First-principles data

BaAg₂AlTe₄ [#121] was studied in r²SCAN+rVV10, where its formation energy equals -0.72 eV per atom. Tl₂AlCr₂Se₆ [#12] was studied in r²SCAN, where its formation energy equals -0.75 eV per atom. K₂Ag₂TiTe₄ [#21] was studied in r²SCAN+rVV10, where its formation energy equals -0.80 eV per atom. lithium chromate [#148] was studied in r²SCAN, where its formation energy equals -2.14 eV per atom. Experimentally, it has a formation enthalpy of -331.9 kcal/mol (298 K). Mg₂Ag₃Au₂ [#12] was studied in r²SCAN, where its formation energy equals -0.29 eV per atom. thallium cobalt trichloride [#61] was studied in r²SCAN+U, where its formation energy equals -1.13 eV per atom. (VO)₂(SeO₃)₂·5H₂O [#15] was studied in r²SCAN+U+rVV10, where its formation energy equals -1.34 eV per atom. Within r²SCAN, Sr₃Ca₄Ag₄ [#71] is found to have a formation energy of -0.20 eV per atom. Within r²SCAN+rVV10, C₇H₄AgNO₂S₂ [#14] is found to have a formation energy of -0.12 eV per atom. VWMo [Amm2] was studied in r²SCAN, where its formation energy equals -0.11 eV per atom. Within r²SCAN, Hf3Zr3IrSb2 [P-62m] is found to have a formation energy of -0.77 eV per atom. Within r²SCAN, BaBe₁₃ [#226] is found to have a formation energy of 0.04 eV per atom. CsHoW₂O₈ [#164] was studied in r²SCAN, where its formation energy equals -2.75 eV per atom. Within r²SCAN+rVV10, Co₂NbS₃ [#11] is found to have a formation energy of -0.67 eV per atom. Within r²SCAN, LiAcOsH₆ [#187] is found to have a formation energy of -0.45 eV per atom. Within r²SCAN, VNiPt14 [P4/mmm] is found to have a formation energy of -0.17 eV per atom. Within r²SCAN, Li₂AuBi [#216] is found to have a formation energy of -0.47 eV per atom. Ca4MgNi3Si8O24 [C2] was studied in r²SCAN+U, where its formation energy equals -2.98 eV per atom. Within r²SCAN, CsNa₃Hg [#11] is found to have a formation energy of -0.11 eV per atom. Within r²SCAN, Rb₂CeTeO₆ [#225] is found to have a formation energy of -2.20 eV per atom. Within r²SCAN+rVV10, AcUS₄ [#15] is found to have a formation energy of -1.91 eV per atom. Ni₂Cu₂Zn₃ [#65] was studied in r²SCAN, where its formation energy equals -0.11 eV per atom. Within r²SCAN, Rh6ZnP4 [P-6m2] is found to have a formation energy of -0.69 eV per atom. Within r²SCAN, CaAuAs [#194] is found to have a formation energy of -0.99 eV per atom.